Computed values

crystal	system	functional	remark	core-level Hf 4f7/2 binding energy (from the vacuum level of the adsorbate-free surface, calibrated to one measured line) [eV]
fluorinated monoclinic HfO2(-111), with 18.3 F per nm²	surface Hf atom (bonded to 4 F and 4 O; 2.2 Å below the adsorbate-free surface's top heavy atom) beside intact adsorbed acetic acid, coverage 0.76 per nm²	r2SCAN ΔSCF on r2SCAN+rVV10 geometries	its lab check passed, but had no case like this; the surface is metastable, as it has a lower form; its calibration, in a metal, may not carry over; a bond of the surface opens; less sure for a transition metal in a compound	24.72